First-principles data

Pb3Sr3KCl13 [R3] | an optimally tuned hybrid (PBE-based) | tuned SR EXX fraction: 44.9 % | mean-square spread of the Wannier orbital chosen for optimal tuning: 1.44 Å²